First-principles data

- amorphous In35Sn35Si30 oxide: r2SCAN with HSE06's shift (remark: a learned potential made the glass) refractive index at 633 nm 1.903
- amorphous H44Si27C24N5 at 2.142 g/cm³: r2SCAN with HSE06's shift (remark: a learned potential made the glass; this method failed a lab check: refractive index) refractive index at 633 nm 2.156
- glassy 78.9SiO2·14.3La2O3·6.9ZrO2: r2SCAN with HSE06's shift (remark: a learned potential made the glass) refractive index at 633 nm 1.679
- amorphous Zn58In17Sn13Ge12 oxide: r2SCAN with HSE06's shift (remark: a learned potential made the glass) refractive index at 633 nm 2.011
- glassy 50.4In2O3·25.6SnO2·15ZrO2·9ZnO: r2SCAN with HSE06's shift (remark: a learned potential made the glass) refractive index at 633 nm 2.110
- glassy 84.4ZnO·15.6Ga2O3: r2SCAN with HSE06's shift (remark: a learned potential made the glass) refractive index at 633 nm 2.001
- glassy (In2O3)0.408(SnO2)0.592: r2SCAN with HSE06's shift (remark: a learned potential made the glass) refractive index at 633 nm 2.119
- glassy 62.6In2O3·24.3Ga2O3·13.1HfO2: r2SCAN with HSE06's shift (remark: a learned potential made the glass) refractive index at 633 nm 2.062
- amorphous Zn45In39Ga16 oxide: r2SCAN with HSE06's shift (remark: a learned potential made the glass) refractive index at 633 nm 2.090
- amorphous Sn43In29Ga20Hf8 oxide: r2SCAN with HSE06's shift (remark: a learned potential made the glass) refractive index at 633 nm 2.047
- glassy (In2O3)0.71(Ga2O3)0.29: r2SCAN with HSE06's shift (remark: a learned potential made the glass) refractive index at 633 nm 2.070
- amorphous Zn75W14In11 oxide: r2SCAN with HSE06's shift (remark: a learned potential made the glass) refractive index at 633 nm 2.052
- glassy 65.8ZnO·13.9Ga2O3·12.7In2O3·7.6SnO2: r2SCAN with HSE06's shift (remark: a learned potential made the glass) refractive index at 633 nm 2.040
- glassy 63SnO2·26.5MgO·6.1In2O3·4.4Ga2O3: r2SCAN with HSE06's shift (remark: a learned potential made the glass) refractive index at 633 nm 2.006
- glassy 50ZnO·25HfO2·25MgO: r2SCAN with HSE06's shift (remark: a learned potential made the glass) refractive index at 633 nm 1.951
- glassy (ZnO)0.54(In2O3)0.248(Ga2O3)0.212: r2SCAN with HSE06's shift (remark: a learned potential made the glass) refractive index at 633 nm 2.038
- glassy 18.3In2O3·34.3SnO2·24.9ZnO·22.5HfO2: r2SCAN with HSE06's shift (remark: a learned potential made the glass) refractive index at 633 nm 2.068
- glassy 59.5ZnO·19Ga2O3·21.4SnO2: r2SCAN with HSE06's shift (remark: a learned potential made the glass) refractive index at 633 nm 2.009
- glassy Si83N10H7 (at.%, mass density 2.191 g cm⁻³): r2SCAN with HSE06's shift (remark: a learned potential made the glass; this method failed a lab check: refractive index) refractive index at 633 nm 3.868
- amorphous In37Ga29Sn19Zn15 oxide: r2SCAN with HSE06's shift (remark: a learned potential made the glass) refractive index at 633 nm 2.040
- glassy Si74O9H17 (mass density 2.351 g cm⁻³): r2SCAN with HSE06's shift (remark: a learned potential made the glass; this method failed a lab check: refractive index) refractive index at 633 nm 3.788
- glassy 66.7ZnO·14.9Ga2O3·18.4SnO2: r2SCAN with HSE06's shift (remark: a learned potential made the glass) refractive index at 633 nm 2.000
- glassy (In2O3)0.299(ZnO)0.455(SnO2)0.247: r2SCAN with HSE06's shift (remark: a learned potential made the glass) refractive index at 633 nm 2.114
- amorphous In59Ge28Zn13 oxide: r2SCAN with HSE06's shift (remark: a learned potential made the glass) refractive index at 633 nm 2.024